First-principles data

The point defect Ge_Ga in intermetallic LaZn₅Ga₂ [Immm, no. 71] (1/8 substitution) was studied in PBEsol, where its DOS within ~0.4 eV of E_F equals 0.265 states/eV per atom.
Within PBEsol, As₄CoP₄Rh₃ [P1, no. 1] is found to have a V/N of 15 Å³ per atom.
the intermetallic TaNbW₄(112̄0) surface [P3̄m1, no. 164] (9.0 Å thick film) was studied in PET-MAD-S 1.6 (machine-learned potential), where its surface energy equals 3.1 J/m².
Within optPBE-vdW, the intermetallic BaPd₂Ga(112̄0) surface [R3̄m, no. 166] (4.4 Å thick film) (remark: doubtful) is found to have a DOS within ~0.2 eV of E_F of 0.662 states/eV per atom.
Cs₂Fe₂I₇Te [P1, no. 1] (middle one of the dopant pairs) was studied in r2SCAN (remark: not the ground state; doubtful: the run may have ended in a false, metastable or unconverged electronic or spin state), where its net spin magnetic moment per cell equals 20 μ_B and its largest on-site spin moment equals 3.691 μ_B.
Within PBEsol+SOC, the (100) facet of NpFe₂Si₂ (neptunium iron silicide) [I4/mmm, no. 139] (3.9 Å thick film) (remark: doubtful) is found to have a total magnetic moment per atom of 0.1 μ_B/atom.
The point defect S_C in rocksalt CZr [Fm3̄m, no. 225] (1/16 substitution) was studied in TM (remark: doubtful: it includes the strain energy of another functional's geometry), where its substitutional energy equals -1.4 eV.
Within rVV10, Sb₃ScSe₄Te₂ [Pm, no. 6] is found to have a V/N of 29 Å³ per atom.
Within HSE06, the (101) surface of ScHf4Rh5 [P4/mmm] (12.6 Å film) is found to have a computed bandgap energy of 0.0 eV.
Within optPBE-vdW, the neutral point defect Rh_Co in intermetallic Ti₄RhCo [P4/mmm, no. 123] (24-atom cell, chemical potentials of the pure elements) is found to have a defect formation energy of -0.9 eV.
Within vdW-DF3-opt1, Sb substituting for Si in Co2AlSi2 [P-3m1] (1 in 18) (remark: doubtful: it includes the strain energy of another functional's geometry) is found to have a substitutional energy of 1.7 eV.
Within HISS, the neutral point defect Oᵢ in Rb₂Sc₂Bi₂Se (rubidium scandium bismuth selenide) [I4/mmm, no. 139] (35-site supercell) is found to have a DOS within ~0.4 eV of E_F of 0.053 states/eV per atom.
Within r2SCAN+D3(BJ), a sheet of HfSbS4 [C2/m] (2 layers) is found to have an energy of cleavage of 0.3 J/m².
Within r2SCAN, the (100) surface of BaGeO3 [P212121] (9.1 Å film) is found to have a mean nearest-neighbour distance of 1.910 angstrom, a vertical distance between the film's topmost and bottommost nuclei of 6.670 angstrom and a min. internuclear distance of 1.701 angstrom.
Within PBEsol, the neutral point defect V_Ni in intermetallic NbNiSn [P6₃/mmc, no. 194] (36-atom cell, chemical potentials of the pure elements) is found to have a defect formation energy of 0.8 eV.
the D019 Ir₃W(101̄1) surface (16.1 Å thick film) was studied in HSE06, where its work function φ equals 4.8 eV.